First-principles data

SiHCl3 on GaN(0001) with 75% of top Ga sites capped by OH and 25% by H2O, coverage 0.95 per nm², intact; r²SCAN+rVV10 (remark: not checked against measurements; the slab has an unscreened polarization field; the surface is metastable, as it has a lower form; at best metastable, as a reacted form is lower in r2SCAN+rVV10); E_slab+ads − E_slab − E_ads,free: -0.40 eV
Co(CO)4 adsorbed on (100)-oriented, Co/Si-terminated CoSi after prior adsorption of 4.3 I atoms per nm², 1.17 nm² cell; optB88-vdW//rev-vdW-DF2 (remark: the same calculation in rev-vdW-DF2 missed its lab check on clean surfaces; it may split as it lands); chemisorption or physisorption energy (negative if bound): -2.49 eV